Calculated properties

Crystal & Symmetry & Functional & Bulk elastic modulus [GPa] \\
\hline
FeB-type PtY & - & DFT (PBEsol) & 114 \\
orthorhombic LaRhZn intermetallic & Pnma, no. 62 & r²SCAN+rVV10 & 93 \\
tetragonal barium selenide BaSe3 & P-42_1m, no. 113 & r²SCAN+rVV10 & 37 \\
orthorhombic rubidium protactinium selenide Rb3PaSe4 & Cmmm, no. 65 & r²SCAN+rVV10 & 27 \\
Na5Au4Zn4 & I4/m & DFT (r2SCAN) & 36 \\
orthorhombic sodium zinc telluride Na2ZnTe2 & Ibam, no. 72 & DFT (r2SCAN) & 23 \\
tetragonal strontium tin antimonide Sr3Sn4Sb & I4/mcm, no. 140 & r²SCAN+rVV10 & 36 \\
orthorhombic CaVO3 & Pnma & r²SCAN+U & 186 \\
orthorhombic Ba2Pt3 intermetallic & Cmce, no. 64 & DFT (r2SCAN) & 77 \\
half-Heusler LiSbZn & - & DFT (r2SCAN) & 47 \\
monoclinic OsSSb & P2_1/c, no. 14 & DFT (r2SCAN) & 160 \\
monoclinic NiBi2 intermetallic & C2/m, no. 12 & r²SCAN+rVV10 & 53 \\
orthorhombic Sc6TcPd5 intermetallic & Cmmm, no. 65 & DFT (PBEsol) & 129 \\
tetragonal strontium bismuth arsenide Sr8Bi5As & I-4, no. 82 & r²SCAN+rVV10 & 34 \\
tetragonal Bi2BrO4Pr & P4/mmm, no. 123 & DFT (r2SCAN) & 69 \\
Sr3Ga2O6 & R-3c & r²SCAN+U & 98 \\
cubic calcium vanadium oxide Ca6VO8 & Fm-3m, no. 225 & DFT (r2SCAN) & 116 \\
BaAlSiH & P3m1 & DFT (r2SCAN) & 53 \\
Ti4AlSiN2 & P-6m2 & DFT (r2SCAN) & 178 \\
cubic iron zirconium nitride FeZr31N32 & Pm-3m, no. 221 & DFT (r2SCAN) & 262 \\
tetragonal erbium cobalt aluminum germanide Er2CoAl4Ge2 & I4/mmm, no. 139 & DFT (r2SCAN) & 102 \\
triclinic AuCa35N12Te18 & P1, no. 1 & r²SCAN+rVV10 & 51 \\
orthorhombic zinc indium tin oxide ZnIn2SnO6 & Ibca, no. 73 & DFT (r2SCAN) & 166 \\
monoclinic tungsten nitride W2N3 & Cm, no. 8 & DFT (r2SCAN) & 287 \\
hexagonal SmRhIn intermetallic & P-62m, no. 189 & DFT (r2SCAN) & 103 \\
stannite-type Cu2Se4SiZn & - & r²SCAN+rVV10 & 75 \\
rhombohedral yttrium arsenide Y4As3 & R-3m, no. 166 & r²SCAN+rVV10 & 65 \\
costibite (CoSSb) & - & r²SCAN+rVV10 & 124 \\
cubic MgPt7 intermetallic & Fm-3m, no. 225 & DFT (r2SCAN) & 242 \\
orthorhombic PuAl4 intermetallic & Imma, no. 74 & DFT (r2SCAN) & 78 \\
cubic Li2AgSn intermetallic & F-43m, no. 216 & DFT (r2SCAN) & 52 \\
half-Heusler RuTeZr & - & DFT (r2SCAN) & 151 \\